[DFT-r2SCAN] Ta2Nb3Ru in Cmmm, no. 65: mean Bader basin volume (Ta) = 17.9 Å³, mean Bader basin volume (Nb) = 15.8 Å³, mean Bader basin volume (Ru) = 19.8 Å³
[DFT-r2SCAN] Au5In3 in Cmcm, no. 63: mean Bader basin volume (Au) = 22.0 Å³, mean Bader basin volume (In) = 17.7 Å³
[DFT-r2SCAN] YB3O6 in Pca21: mean Bader basin volume (Y) = 12.9 Å³, mean Bader basin volume (B) = 1.1 Å³, mean Bader basin volume (O) = 11.4 Å³
[r2SCAN+rVV10] Al2AmCl8 in P2/c, no. 13: mean Bader basin volume (Al) = 4.5 Å³, mean Bader basin volume (Am) = 22.8 Å³, mean Bader basin volume (Cl) = 32.3 Å³
[DFT-r2SCAN] Pb3Bi2O8 in C2/m: mean Bader basin volume (Pb) = 17.1 Å³, mean Bader basin volume (Bi) = 21.8 Å³, mean Bader basin volume (O) = 16.0 Å³
[r2SCAN+rVV10] CsK2AgCl4 in Cmcm, no. 63: mean Bader basin volume (Cs) = 39.2 Å³, mean Bader basin volume (K) = 20.8 Å³, mean Bader basin volume (Ag) = 22.9 Å³, mean Bader basin volume (Cl) = 36.1 Å³
[r2SCAN+rVV10] Y6WTe2 in P-62m, no. 189: mean Bader basin volume (Y) = 19.8 Å³, mean Bader basin volume (W) = 48.1 Å³, mean Bader basin volume (Te) = 41.2 Å³
[r2SCAN+rVV10] C14H10ClNO6 in P-1, no. 2: mean Bader basin volume (C) = 9.0 Å³, mean Bader basin volume (H) = 4.5 Å³, mean Bader basin volume (O) = 16.3 Å³, mean Bader basin volume (N) = 14.5 Å³, mean Bader basin volume (Cl) = 29.4 Å³
[r2SCAN+rVV10] KHgPaCl6 in P-31c, no. 163: mean Bader basin volume (K) = 22.8 Å³, mean Bader basin volume (Hg) = 42.2 Å³, mean Bader basin volume (Pa) = 17.7 Å³, mean Bader basin volume (Cl) = 34.7 Å³
[DFT-r2SCAN] Ca3Pt2Ga2 in Pbcm, no. 57: mean Bader basin volume (Ca) = 14.6 Å³, mean Bader basin volume (Pt) = 31.0 Å³, mean Bader basin volume (Ga) = 25.2 Å³
[DFT-r2SCAN] YSn4 in Imma, no. 74: mean Bader basin volume (Y) = 17.5 Å³, mean Bader basin volume (Sn) = 29.0 Å³
[DFT-r2SCAN] TiNbCr in Imma, no. 74: mean Bader basin volume (Ti) = 12.4 Å³, mean Bader basin volume (Nb) = 20.1 Å³, mean Bader basin volume (Cr) = 16.7 Å³
[r2SCAN+rVV10] Y5Bi4As in I4/mmm, no. 139: mean Bader basin volume (Y) = 17.1 Å³, mean Bader basin volume (Bi) = 43.6 Å³, mean Bader basin volume (As) = 38.3 Å³
[r2SCAN+rVV10] SrGaAs in Pnma, no. 62: mean Bader basin volume (Sr) = 19.6 Å³, mean Bader basin volume (Ga) = 21.9 Å³, mean Bader basin volume (As) = 35.3 Å³
[r2SCAN+rVV10] Na2MnGe2Se6 in I4/mcm: mean Bader basin volume (Na) = 10.8 Å³, mean Bader basin volume (Mn) = 15.0 Å³, mean Bader basin volume (Ge) = 14.9 Å³, mean Bader basin volume (Se) = 35.8 Å³
[DFT-r2SCAN] Sr2Ni3N2 in Cmce: mean Bader basin volume (Sr) = 19.4 Å³, mean Bader basin volume (Ni) = 19.3 Å³, mean Bader basin volume (N) = 12.3 Å³